1. rhombohedral Y₃S₂ (R-3m, no. 166): r²SCAN DOS within ~0.2 eV of EF 0.854 states/eV per atom
2. HfTe (P-6m2), at 8 GPa: HSE12s DOS within ~0.2 eV of EF 0.083 states/eV per atom
3. cubic Ra₂LaMoO₆ (Fm-3m, no. 225), (001) biaxial strain, ε = -1.5%: PBEsol+U+SOC DOS within ~0.2 eV of EF 0.379 states/eV per atom
4. Y4Sb2S3 (P-3m1): rVV10 DOS within ~0.2 eV of EF 0.152 states/eV per atom, Voigt–Reuss–Hill shear modulus 16.29 GPa, aggregate Young's modulus Y (VRH) 42.94 GPa, elastic constant C11 83.91 GPa, elastic constant C12 26.92 GPa, elastic constant C13 23.56 GPa
5. monoclinic Pd₅IrAg₂ (P2/m, no. 10): r²SCAN DOS within ~0.2 eV of EF 1.159 states/eV per atom
6. BaRhCoAs2 (I-4m2): WC DOS within ~0.2 eV of EF 0.871 states/eV per atom
7. orthorhombic Zr₂Fe₂Al (Immm, no. 71), +1.5% uniaxial strain parallel to [100]: revTPSS DOS within ~0.2 eV of EF 0.720 states/eV per atom
8. RuAl7 (Cmmm): r²SCAN DOS within ~0.2 eV of EF 0.459 states/eV per atom, Voigt–Reuss–Hill shear modulus 46.45 GPa, aggregate Young's modulus Y (VRH) 123.9 GPa, polycrystalline Poisson's ratio ν (Hill average) 0.334, longitudinal wave speed cL in a polycrystal 6.795 km/s, vt (polycrystal) 3.395 km/s
9. HfZrNbN2 (R3m): PBEsol DOS within ~0.2 eV of EF 0.357 states/eV per atom, Voigt–Reuss–Hill shear modulus 133.1 GPa, aggregate Young's modulus Y (VRH) 336.8 GPa, elastic constant C11 428.3 GPa, elastic constant C12 125.1 GPa, elastic constant C13 158.4 GPa
10. Ca2RhNiZn (Imm2), at 6 GPa: r²SCAN DOS within ~0.2 eV of EF 0.393 states/eV per atom
11. tetragonal Ti₂GaSb₃ (P-4m2, no. 115), same cell size and shape as Zr₂GaSb₃: r²SCAN DOS within ~0.2 eV of EF 0.490 states/eV per atom
12. rhombohedral CSi₇ (R3, no. 146): r²SCAN DOS within ~0.2 eV of EF 0.107 states/eV per atom
13. orthorhombic TiNi₂ (Cmcm, no. 63), -1% uniaxial strain parallel to [010]: PBEsol (remark: doubtful: the average over energy may be far from the value at the Fermi level itself, and can even change the other way) DOS within ~0.2 eV of EF 0.896 states/eV per atom
14. Ga4AlN2P3 (R3m): r²SCAN+SOC DOS within ~0.2 eV of EF 0.042 states/eV per atom
15. Hf2GaSb3 (P-4m2), at 4.5 GPa: TPSS DOS within ~0.2 eV of EF 0.351 states/eV per atom
16. orthorhombic Mo₂RhAl (Pmmm, no. 47): GAM DOS within ~0.2 eV of EF 0.648 states/eV per atom, Fermi velocity averaged over the Fermi surface 3.698 10⁵ m/s